Calculations on a Ga atom (bonded to 4 O; 3.68 Å from the defect) at an O vacancy holding one H (charge +1; as H on metal; the missing O was bonded to 3 Ga; nearest metals Ga at 1.8 Å, Ga at 2.0 Å, Ga at 2.1 Å, Ga at 2.8 Å and Ga at 3.4 Å) in a-In–Ga–Zn–O with cation ratio In:Ga:Zn = 1:4:1 with r2SCAN (remark: not checked against measurements; a learned potential made the glass; without the cell's charged background, about 0.2 eV higher per unit of positive charge; with the core hole its sign may differ) yield an initial-state Ga 1s binding-energy shift (relative to its element's mean in the defect-free film) of 0.04 eV and an initial-state Ga 1s binding-energy shift (relative to the same atom without the defect) of 0.03 eV.
Calculations on an O atom (bonded to Si and Cl of the surface) of reacted atomic O (turned into ClO (with Cl from the slab, on Si)) on chlorine-terminated (101) surface of α-cristobalite SiO2 with 4.9 Cl atoms/nm² (surface coverage 0.61 nm⁻²) with PBEsol ΔSCF on r2SCAN+rVV10 geometries (remark: not checked against measurements; other products may be lower; less sure, as electrons probably drifted into a level that the hole pulls down) yield a core-level O 1s binding-energy shift (relative to O bonded to 2 H in gaseous H2O) of -0.61 eV.